Simulation summary

Compound	System	Theory	Remark	Cohesive energy per atom of the adsorbed cluster, including its bonding to the surface, vs. free atoms (positive = bound) [eV]	Energy to split into supported clusters of 4 and 2 atoms [eV]
Mg_6/Si(100)-p(2×2), clean, asymmetric dimers	best structure from the search, no reaction with the substrate	HSE06+D3(BJ)//r2SCAN+rVV10	the same calculation in r2SCAN+rVV10 missed its lab check; the program warned about an electronic state	2.10	0.44